Simulation summary

PBEsol gives the Sb_Si defect (site 3 of 5) in Ge3Si5 (P2/m) (substitution level 1/20) a substitution energy of 0.8 eV. r2SCAN predicts that RbCl3 (P-1) has an energy of formation of -1.2 eV per atom. HSE06 predicts that K2CaSn2S4 (C2/m) has a lattice constant a of 16.26 Å, a lattice constant b of 4.060 Å, a lattice constant c of 10.68 Å, a density of 2.828 g/cm³, a mean distance to the nearest neighbour of 2.705 Å and a β of the conventional cell of 126.3 °. HSE06 predicts that LiCaGaN2 (P21/c) has a volume of 12 Å³ per atom. HISS gives Co4Pd3 (P3m1) (remark: doubtful: the cells may be in different spin or electronic states, so their differences needn't come from the stated change) a density of states within about 0.4 eV of the Fermi level of 0.347 states/eV per atom, a spin polarisation near the Fermi level of -36.85 % and a largest spin moment on one atom of 2.317 μB. PBEsol predicts that ZrIrAs (P-62m) has a lowest optical phonon at the zone centre (negative if imaginary) of 55.93 cm⁻¹. HSE06 predicts that BaSrO2 (P4/mmm) has a bulk modulus of 82 GPa. PBEsol gives the Br_Se defect in Cs4KCuO2Se (P4/mmm) (substitution level 1/4) (remark: doubtful: the moment doesn't fit the electron count, so bands are partly filled on this k-mesh) a net spin moment of the cell of 0.750 μB and a largest spin moment on one atom of 0.008 μB. PBEsol+D3(BJ) predicts that InGeS3 (P-31m) has a mean electron mass of 0.16 electron masses. r2SCAN+SOC predicts that a neutral La vacancy in La2Pt3AgSn4 (P-4m2) (30-atom cell) has a density of states within about 0.4 eV of the Fermi level of 0.458 states/eV per atom. PET-MAD-S 1.6 (machine-learned potential) predicts that Tl4SSe (P-1) has a bulk modulus of 18 GPa. PBEsol+SOC predicts that H substituting for O (1-fold site) in α-V2O5 (Pmmn) (10% H) has a net spin moment of the cell of 1 μB, a largest spin moment on one atom of 0.538 μB and a largest orbital moment on one atom, in size of 0.005 μB. HLE17 predicts that a (100)-oriented MnAu2Ag6 surface (C2/m) (11.7 Å thick layer) has a work function of 4.4 eV. SevenNet-0 (machine-learned potential) predicts that Ca2AlGeAs (P21/m) has a shear modulus (Hill average) of 14.44 GPa, a Young's modulus (Hill average) of 39.26 GPa, a Poisson's ratio (Hill average) of 0.359, a longitudinal speed of sound in a polycrystal of 4.403 km/s, a transverse speed of sound in a polycrystal of 2.064 km/s and an elastic Debye temperature of 236.7 K. r2SCAN gives a (101)-oriented silver cadmium iodide surface (I-42m) (11.3 Å thick layer) a surface energy of 0.1 J/m². PET-OMat-S (machine-learned potential) predicts that AgTeI (C2/m) has a volume of 35 Å³ per atom.